First-principles data

crystal  theory  work per unit area to separate the interface into two free surfaces [J/m²]  shortest nearest-neighbour distance across the interface [Å]  potential step due to the interface dipole [eV]
Cu2HgGeS4(001) [I-42m]/SrTiO3(100) [Pm-3m] interface  r²SCAN+rVV10  0.874  1.93  -0.212